Simulation summary

InAg$_{2}$Sc [Fm$\bar{3}$m, no. 225], neutral Ag vacancy, 64 atoms per supercell, pure elements as reference | r²SCAN | formation enthalpy: 0.56 eV
Hg$_{7}$Se$_{3}$Te$_{4}$ [Cm, no. 8], neutral Se vacancy (site 1 of 3), 42-atom supercell | r²SCAN | mean radial shift ⟨Δr⟩ of the defect's first neighbours (negative if inward): -0.016 angstrom | displacement d$_{max}$ of the most displaced host atom: 2.132 angstrom
Sn$_{2}$Au$_{2}$CuAg [Cmme, no. 67] | r²SCAN | cell parameter a: 5.855 angstrom | unit-cell edge length b: 13.29 angstrom | cell parameter along the c axis: 5.952 angstrom | crystal density: 11.52 g/cm³ | mean nearest-neighbour (NN) spacing: 2.730 angstrom | minimum atomic pair distance r$_{min}$: 2.693 angstrom
AlRbSbH [R3m, no. 160] | TASK (remark: doubtful) | electron effective mass: 0.33 mₑ